Simulation summary

Q: What does detailed balance with unit sticking on optB88-vdW//rev-vdW-DF2 give for surface-bound cyclo-CH₂CH₂CH₂CHCH on Si-terminated, (210)-oriented TiSi (unit cell with b < c < a) (remark: the same calculation in rev-vdW-DF2 missed its lab check on binding energies)?
A: The log10(kd/s⁻¹) for desorption at 200 °C is 7.9, the log10(kd/s⁻¹) for desorption at 300 °C is 9.4 and the log10(kd/s⁻¹) for desorption at 400 °C is 10.4.

Task: estimate the detailed balance with unit sticking on optB88-vdW//rev-vdW-DF2 result for SiH2Cl2 adsorbed on Si-terminated ZrSi2(021) (axes c < a < b) (remark: the same calculation in rev-vdW-DF2 missed its lab check on binding energies).
Answer: log10(kd/s⁻¹) for desorption at 200 °C 11.4, log10(kd/s⁻¹) for desorption at 300 °C 12.1 and log10(kd/s⁻¹) for desorption at 400 °C 12.6

Task: estimate the detailed balance with unit sticking on optB88-vdW//rev-vdW-DF2 result for Ta(CH3)3Cl2 adsorbed on Si-terminated TaSi2(10-12) (remark: the same calculation in rev-vdW-DF2 missed its lab check on binding energies).
Answer: log10(kd/s⁻¹) for desorption at 200 °C 10.9, log10(kd/s⁻¹) for desorption at 300 °C 12.7 and log10(kd/s⁻¹) for desorption at 400 °C 14.0

Task: estimate the detailed balance with unit sticking on rev-vdW-DF2 result for HCp adsorbed on the molybdenum (321) surface (remark: this method missed its lab check on binding energies).
Answer: log10(kd/s⁻¹) for desorption at 200 °C -10.0, log10(kd/s⁻¹) for desorption at 300 °C -5.2 and log10(kd/s⁻¹) for desorption at 400 °C -1.8